DFT results

[PW91] TiCoNiSi₆ (No. 156): average DOS within approximately ±0.4 eV of the Fermi level = 0.299 states/eV per atom
[DFT-PBE] SnGe6Si (P3m1), neutral Ge-on-Sn antisite, 32-atom cell: average DOS within approximately ±0.4 eV of the Fermi level = 0.069 states/eV per atom